{"formula": "Ta3GeC", "sg": "Cmcm, no. 63", "xc": "DFT (r2SCAN)", "states at the Fermi level per eV per atom of its element (Ta 5d)": 0.50, "states at the Fermi level per eV per atom of its element (Ge 4s)": 0.009, "states at the Fermi level per eV per atom of its element (Ge 4p)": 0.11, "states at the Fermi level per eV per atom of its element (C 2p)": 0.11}
{"formula": "LaPd3Zn9", "sg": "C2/m", "xc": "DFT (r2SCAN)", "states at the Fermi level per eV per atom of its element (La 5d)": 1.64, "states at the Fermi level per eV per atom of its element (La 4f)": 0.087, "states at the Fermi level per eV per atom of its element (Pd 4d)": 0.22, "states at the Fermi level per eV per atom of its element (Zn 3d)": 0.010}
{"formula": "Sr3Ga2Ge2", "sg": "C2/m, no. 12", "xc": "DFT (r2SCAN)", "states at the Fermi level per eV per atom of its element (Sr 4d)": 0.34, "states at the Fermi level per eV per atom of its element (Ga 4s)": 0.032, "states at the Fermi level per eV per atom of its element (Ga 4p)": 0.34, "states at the Fermi level per eV per atom of its element (Ge 4s)": 0.022, "states at the Fermi level per eV per atom of its element (Ge 4p)": 0.34}
{"formula": "SrPt2Au10", "sg": "Fmmm, no. 69", "xc": "DFT (r2SCAN)", "states at the Fermi level per eV per atom of its element (Sr 4d)": 0.16, "states at the Fermi level per eV per atom of its element (Pt 5d)": 0.38, "states at the Fermi level per eV per atom of its element (Au 5d)": 0.080}
{"formula": "SmAg2Ge2", "sg": "I4/mmm", "xc": "DFT (r2SCAN)", "states at the Fermi level per eV per atom of its element (Sm 5d)": 0.39, "states at the Fermi level per eV per atom of its element (Ag 4d)": 0.042, "states at the Fermi level per eV per atom of its element (Ge 4s)": 0.020, "states at the Fermi level per eV per atom of its element (Ge 4p)": 0.20}
{"formula": "Sc4RuAg", "sg": "P4/mmm", "xc": "DFT (r2SCAN)", "states at the Fermi level per eV per atom of its element (Sc 3d)": 0.81, "states at the Fermi level per eV per atom of its element (Ru 4d)": 0.19, "states at the Fermi level per eV per atom of its element (Ag 4d)": 0.072}
{"formula": "NiSnBi", "sg": "R-3m, no. 166", "xc": "r2SCAN+rVV10", "states at the Fermi level per eV per atom of its element (Ni 3d)": 0.26, "states at the Fermi level per eV per atom of its element (Sn 5s)": 0.038, "states at the Fermi level per eV per atom of its element (Sn 5p)": 0.20, "states at the Fermi level per eV per atom of its element (Bi 6s)": 0.019, "states at the Fermi level per eV per atom of its element (Bi 6p)": 0.39}
{"formula": "BaAg2In5", "sg": "Immm, no. 71", "xc": "DFT (r2SCAN)", "states at the Fermi level per eV per atom of its element (Ba 5d)": 0.38, "states at the Fermi level per eV per atom of its element (Ag 4d)": 0.054, "states at the Fermi level per eV per atom of its element (In 5s)": 0.088, "states at the Fermi level per eV per atom of its element (In 5p)": 0.30}
{"formula": "AcMg4In2", "sg": "R-3m, no. 166", "xc": "DFT (r2SCAN)", "states at the Fermi level per eV per atom of its element (Ac 6d)": 0.79, "states at the Fermi level per eV per atom of its element (Ac 5f)": 0.079, "states at the Fermi level per eV per atom of its element (In 5s)": 0.023, "states at the Fermi level per eV per atom of its element (In 5p)": 0.29}
{"formula": "YSc3Se4", "sg": "Cmmm", "xc": "DFT (r2SCAN)", "states at the Fermi level per eV per atom of its element (Y 4d)": 0.66, "states at the Fermi level per eV per atom of its element (Sc 3d)": 1.12, "states at the Fermi level per eV per atom of its element (Se 4p)": 0.069}
{"formula": "Zr5SbAs2", "sg": "I4/mcm, no. 140", "xc": "DFT (r2SCAN)", "states at the Fermi level per eV per atom of its element (Zr 4d)": 0.62, "states at the Fermi level per eV per atom of its element (Sb 5s)": 0.007, "states at the Fermi level per eV per atom of its element (Sb 5p)": 0.051, "states at the Fermi level per eV per atom of its element (As 4s)": 0.007, "states at the Fermi level per eV per atom of its element (As 4p)": 0.064}
{"formula": "Hf3Si", "sg": "Pm-3n, no. 223", "xc": "DFT (r2SCAN)", "states at the Fermi level per eV per atom of its element (Hf 5d)": 1.21, "states at the Fermi level per eV per atom of its element (Si 3p)": 0.26}
{"formula": "YRh4Sn6", "sg": "I-42m", "xc": "DFT (r2SCAN)", "states at the Fermi level per eV per atom of its element (Y 4d)": 0.68, "states at the Fermi level per eV per atom of its element (Rh 4d)": 0.52, "states at the Fermi level per eV per atom of its element (Sn 5s)": 0.035, "states at the Fermi level per eV per atom of its element (Sn 5p)": 0.30}
{"formula": "Sc3Mg4Pd4", "sg": "Immm, no. 71", "xc": "DFT (r2SCAN)", "states at the Fermi level per eV per atom of its element (Sc 3d)": 0.93, "states at the Fermi level per eV per atom of its element (Pd 4d)": 0.11}
{"formula": "LaMg3Ga2", "sg": "Immm, no. 71", "xc": "DFT (r2SCAN)", "states at the Fermi level per eV per atom of its element (La 5d)": 0.44, "states at the Fermi level per eV per atom of its element (La 4f)": 0.051, "states at the Fermi level per eV per atom of its element (Ga 4s)": 0.017, "states at the Fermi level per eV per atom of its element (Ga 4p)": 0.23}
{"formula": "V4InSnC2", "sg": "P-6m2", "xc": "DFT (r2SCAN)", "states at the Fermi level per eV per atom of its element (V 3d)": 1.13, "states at the Fermi level per eV per atom of its element (In 5s)": 0.033, "states at the Fermi level per eV per atom of its element (In 5p)": 0.17, "states at the Fermi level per eV per atom of its element (Sn 5s)": 0.069, "states at the Fermi level per eV per atom of its element (Sn 5p)": 0.20, "states at the Fermi level per eV per atom of its element (C 2p)": 0.080}
{"formula": "Zr3InC2", "sg": "P63/mmc", "xc": "DFT (r2SCAN)", "states at the Fermi level per eV per atom of its element (Zr 4d)": 0.37, "states at the Fermi level per eV per atom of its element (In 5s)": 0.035, "states at the Fermi level per eV per atom of its element (In 5p)": 0.19, "states at the Fermi level per eV per atom of its element (C 2p)": 0.044}
{"formula": "TaRh3Zn2", "sg": "Cmmm, no. 65", "xc": "DFT (r2SCAN)", "states at the Fermi level per eV per atom of its element (Ta 5d)": 0.41, "states at the Fermi level per eV per atom of its element (Rh 4d)": 0.32, "states at the Fermi level per eV per atom of its element (Zn 3d)": 0.005}
{"formula": "V4Rh5", "sg": "I4/mmm, no. 139", "xc": "DFT (r2SCAN)", "states at the Fermi level per eV per atom of its element (V 3d)": 1.15, "states at the Fermi level per eV per atom of its element (Rh 4d)": 0.47}
{"formula": "Sm2Zn17", "sg": "P63/mmc", "xc": "DFT (r2SCAN)", "states at the Fermi level per eV per atom of its element (Sm 5d)": 0.74, "states at the Fermi level per eV per atom of its element (Zn 3d)": 0.006}
{"formula": "Sc3RhIr2", "sg": "P4/mmm, no. 123", "xc": "DFT (r2SCAN)", "states at the Fermi level per eV per atom of its element (Sc 3d)": 0.12, "states at the Fermi level per eV per atom of its element (Rh 4d)": 0.21, "states at the Fermi level per eV per atom of its element (Ir 5d)": 0.23}
{"formula": "NbRhPdCu", "sg": "I-4m2, no. 119", "xc": "DFT (r2SCAN)", "states at the Fermi level per eV per atom of its element (Nb 4d)": 0.74, "states at the Fermi level per eV per atom of its element (Rh 4d)": 0.37, "states at the Fermi level per eV per atom of its element (Pd 4d)": 0.19, "states at the Fermi level per eV per atom of its element (Cu 3d)": 0.13}
{"formula": "Ba3Pt2In9", "sg": "Immm, no. 71", "xc": "DFT (r2SCAN)", "states at the Fermi level per eV per atom of its element (Ba 5d)": 0.64, "states at the Fermi level per eV per atom of its element (Pt 5d)": 0.27, "states at the Fermi level per eV per atom of its element (In 5s)": 0.060, "states at the Fermi level per eV per atom of its element (In 5p)": 0.38}
{"formula": "SrMg3Pt2", "sg": "C2/m, no. 12", "xc": "DFT (r2SCAN)", "states at the Fermi level per eV per atom of its element (Sr 4d)": 0.47, "states at the Fermi level per eV per atom of its element (Pt 5d)": 0.13}